Calculated properties

tetragonal Ta-Ni compound Ta₂Ni₃ in P4/nmm, (1 0 0) surface plane, 7.8 Å slab; EAM (force field); surface formation energy: 2.18 J m-2
Zr2RhPt3Si4 in P-4m2, Sc substituting for Zr, 1 in 8; GGA-PBEsol; mean density of states in a window of roughly ±0.4 eV centred on E_F: 0.265 states/eV per atom
orthorhombic SrCo₂O₃ (strontium cobalt oxide) in Cmmm; HISS (remark: doubtful); calculated band gap E_g: 3.12 eV
YB in Cmcm, (100) surface, 7.0 Å film; HSE; calculated band gap E_g: 0.00 eV
monoclinic CsZnAs (cesium zinc arsenide) in C2/m, (0 1 0) surface plane, 6.3 Å slab; GGA-PBEsol; surface formation energy: 0.46 J m-2
orthorhombic Rb₂KOCl in Cmcm, (1 1 0) surface plane, 15.8 Å slab; HSE; E_vac − E_VBM: 2.68 eV
rhombohedral VRuCoSi₃ (vanadium ruthenium cobalt silicide) in R3m, neutral interstitial hydrogen, periodic cell with 24 atoms; r²SCAN; maximum host-atom displacement: 0.147 angstrom
tetragonal Pt-Pd-Ag-Ga compound PtPdAgGa in P4mm, tin dopant on a gallium site, 1 of 8 replaced; PET-OMat-S (machine-learned potential); substitutional energy: 0.90 eV
cubic Pu-Ru compound PuRu in Pm3̄m, (1 1 0) surface plane, 7.0 Å slab; GGA-PBEsol (remark: doubtful); net spin moment: 2.21 μ_B/atom
GaAl3P2Sb2 in Cm; TM; harmonic average of the effective mass of holes over crystal directions: 0.230 m_e
tetragonal ordered Rb₀.₅K₀.₅CaSb in P4mm; vdW-DF2; average electron effective mass: 0.21 m_e
LaIrRhSb2 in P4/nmm, (100) surface, 4.6 Å film; PBEsol+DMFT; maximum long-time d-shell magnetic moment in the paramagnetic phase: 0.033 μ_B; largest instantaneous d-shell magnetic moment: 1.168 μ_B; ratio of the quasiparticle effective mass to the band mass: 1.017
monoclinic ordered Mg₀.₅Cd₀.₅S₀.₇₅Se₀.₂₅ in Cm, (0 1 0) surface plane, 4.1 Å slab; GGA-PBEsol; E_vac − E_VBM: 6.31 eV
monoclinic MgSb₂F₈ in C2/m, isolated sheet, 2L; N12-SX; calculated direct band gap: 6.474 eV
Sr2TaO4 in I4/mmm, neutral O vacancy (next to 2 Ta), 35-atom cell, from the pure elements; r²SCAN (remark: doubtful: it includes the strain energy of another functional's geometry); ΔE_f: 5.44 eV
tetragonal LaCuOTe in P4/nmm, neutral tellurium vacancy, vs. pure elements, 32 atoms/cell; HSE (remark: doubtful: it includes the strain energy of another functional's geometry); ΔE_f: 2.84 eV
Mg3Ru2PtSn3 in P-62m, (10-10) surface, 12.9 Å film; BEEF-vdW; electron work function: 4.24 eV
Y3CuZnAg in I4/mmm; GGA-PBEsol; mean density of states in a window of roughly ±0.4 eV centred on E_F: 0.863 states/eV per atom; Hill shear modulus: 33.27 GPa; Young's modulus (Voigt–Reuss–Hill average): 86.76 GPa; frequency of the highest optical mode at Γ in the computed cell: 161.1 cm^-1; VRH Poisson's ratio: 0.304; polycrystalline longitudinal elastic wave velocity v_l: 4.285 km s⁻¹
monoclinic Sc-Pd compound Sc₃Pd₇ in C2/m, (1 0 0) surface plane, 21.1 Å slab; r²SCAN; mean nearest-neighbour distance: 2.700 angstrom; distance between the top and bottom atomic planes of the slab: 19.49 angstrom; shortest interatomic distance: 2.607 angstrom
rhombohedral Mg-La-Au-Zn compound MgLaAu₄Zn₂ in R3̄m, (101̄0) surface plane, 3.9 Å slab; r²SCAN; surface formation energy: 0.98 J m-2
monoclinic InAl₅As₅Sb in Pm; r2SCAN+SOC; calculated largest energy gap near the Fermi level: 1.108 eV; calculated energy separation between the highest filled and lowest empty states: 1.108 eV
trigonal TiSnPt₂S₈ (titanium tin platinum sulfide) in P3m1, neutral platinum vacancy (site 1 of 2), periodic cell with 36 atoms; r2SCAN+rVV10; average nearest-neighbor outward relaxation at the defect site: 0.040 angstrom; maximum host-atom displacement: 0.287 angstrom
tetragonal Cs₂CuAuBr₆ (cesium copper gold bromide) in I4/mmm; PET-OMAD-S+D3(BJ) (machine-learned potential); elastic stiffness c44: 8.96 GPa; VRH Poisson's ratio: 0.254; polycrystalline longitudinal elastic wave velocity v_l: 2.583 km s⁻¹; v_t (polycrystal): 1.483 km s⁻¹; Debye temperature from elastic constants: 159.8 K
orthorhombic CaInBr₃ (calcium indium bromide) in Cmcm, (1 1 0) surface plane, 8.0 Å slab; r²SCAN; calculated band gap E_g: 3.39 eV
Rb2Si2Se5 in C2/c, (100) surface, 7.9 Å film; GGA-PBEsol; E_vac − E_VBM: 5.06 eV
trigonal Mg₂Ti₄CN in P3̄m1, (112̄0) surface plane, 6.1 Å slab; GGA-PBEsol; surface formation energy: 2.12 J m-2
trigonal Nb₂C (niobium carbide) in P3̄m1, aluminum dopant on a niobium site, 1 of 18 replaced; r2SCAN-L (remark: doubtful: it includes the strain energy of another functional's geometry); substitutional energy: 1.22 eV
monoclinic Y-Cu-Al compound YCuAl₂ in C2/m, neutral interstitial oxygen, periodic cell with 36 atoms; TM; mean density of states in a window of roughly ±0.4 eV centred on E_F: 0.476 states/eV per atom
orthorhombic BaCoO₃ (barium cobalt oxide) in Cmcm, (1 0 0) surface plane, 11.4 Å slab; GGA-PBEsol (remark: doubtful); electron work function: 4.26 eV
orthorhombic YSI in Pmmn, isolated sheet, 1 layer thick; DFT-LDA; electron affinity χ: 4.03 eV
rhombohedral Cu-Al compound CuAl₄ in R3̄m, (101̄1) surface plane, 4.9 Å slab; GGA-PBEsol; surface formation energy: 1.05 J m-2
rhombohedral Mg₃V₂O₈ (magnesium vanadium oxide) in R3̄m; HSE; E_form: -2.67 eV/atom